With r2SCAN, we obtain for monoclinic In2PbBr2I2 (No. 12) (biaxial ε∥ = +0.8%, (100) plane) (remark: without LO-TO splitting) a highest zone-center phonon of 115 cm-1.
Calculations on Nb2WZn (P4/mmm) with PBEsol+DMFT yield a largest lasting moment of a d shell in the paramagnet of 0.044 μB, a largest instantaneous moment of a d shell of 1.751 μB and a mass enhancement of the quasiparticles of 1.067.
Calculations on cubic IrNiCuAl (No. 216) with HSEsol yield a density of states within about 0.2 eV of the Fermi level of 0.312 states/eV per atom and a mean Fermi velocity of 6.434 10⁵ m/s.
Calculations on Hg2TiSe2S2 (Fmm2) with r2SCAN yield a volume of 27.4 Å³/atom.